First-principles data

* CaMg2Pd2As2 in R-3m: r2SCAN field gradient Vzz (Ca) 0.46 ×10²¹ V/m², field gradient's asymmetry (Ca) 0.00, quadrupole coupling size (Ca) 0.450 MHz, highest NQR line (Ca) 0.096 MHz, field gradient Vzz (Mg) 0.95 ×10²¹ V/m², field gradient's asymmetry (Mg) 0.00
* Na2AgNbSe4 in I-42m: r2SCAN mean electron effective mass 1.60 m_e
* CaMg$_{11}$Ag in C2/m, no. 12: r2SCAN states at the Fermi level per eV per atom of its element (Ca 3d) 1.09, states at the Fermi level per eV per atom of its element (Ag 4d) 0.032
* Ru2AlSn in P4/mmm: r2SCAN field gradient Vzz (Ru) -0.66 ×10²¹ V/m², field gradient's asymmetry (Ru) 0.00, quadrupole coupling size (Ru) 7.36 MHz, highest NQR line (Ru) 2.21 MHz, field gradient Vzz (Al) 0.34 ×10²¹ V/m², field gradient's asymmetry (Al) 0.00
* CrMn in Pm-3m, no. 221: r2SCAN nearest neighbours (Cr–Mn) 2.64 Å
* VCo2Pt6 in Fmmm: r2SCAN calculated band gap 0.00 eV
* Y$_{2}$Cu$_{4}$Ga$_{3}$Sn in P-4m2, no. 115: r2SCAN permittivity at 633 nm (ε1) -5.8, permittivity at 633 nm (ε2) 13
* Nb3SBr3Cl4 in P3m1: r2SCAN+rVV10 electron mass (in the ab plane) 6.9 m_e, electron mass (along c) 1.5 m_e